Calculated properties

r2SCAN meta-GGA gives InRh5Mg6 (Immm, No. 71) a hyperbolic spectral bandwidth Δ(ħω) of 0.00 eV and a mean imaginary dielectric constant ε₂ due to interband transitions at wavelengths of 800 to 2500 nm of 39.
r2SCAN meta-GGA predicts that In3Ti4Zr (P4/mmm, No. 123) has a ΔHf of -0.22 eV atom⁻¹.